First-principles data

formula  symmetry  system  theory  remark  mean electron effective mass [electron masses]
GaAlO3  Cm  +2% biaxial (001) strain at constant perpendicular cell length  PBEsol  -  0.30
ordered Ta1.5Nb0.5O5  Amm2  -3.6% biaxial (001) strain at constant perpendicular cell length  PBEsol  -  1.28
ordered Hf0.25Ti0.75O2  Cm  at 5 GPa  PBE  -  0.70
ordered InSe0.625S0.375  P3m1  -  BLYP+D3  -  0.09
MgCdZn4O6  P3m1  +0.5% [1-100] uniaxial strain  PBEsol  doubtful: the gap is so narrow that the bands may be inverted  0.14
CdZn5S3Se3  Cm  (100) biaxial strain, ε = -1.5%  LDA  -  0.12
ordered Mo0.75W0.25S2  Imm2  -0.75% [001] uniaxial strain  PBE+D3(BJ)  doubtful  0.56
RbCaBr2I  Pmma  -2.4% [001] uniaxial strain  PBE  -  0.36
MoSeTe  -  ultrathin sheet  PBEsol  -  0.61
SrPbZr2O6  P4/mmm  -  PBE  doubtful  0.83
Ge4SSe2Te  Cm  -  rVV10  doubtful  0.27
B2AlP2Sb  P3m1  -  revPBE  -  0.36